Computed values

Calculations on V_O–Cl complex near the a-Al<sub>2</sub>O<sub>3</sub>/a-SiO<sub>2</sub> interface (d<sub>int</sub> = 1.2 Å (in a-Al<sub>2</sub>O<sub>3</sub>, from interface #1)) with r2SCAN (remark: one site in one model; shallow levels aren't counted; includes a wider rearrangement of the stack) yield a thermodynamically stable charge state with E<sub>F</sub> at the valence band maximum of amorphous Al<sub>2</sub>O<sub>3</sub> of 1 e and an equilibrium charge state at E<sub>F</sub> = E<sub>C</sub> in a-Al<sub>2</sub>O<sub>3</sub> of -1 e.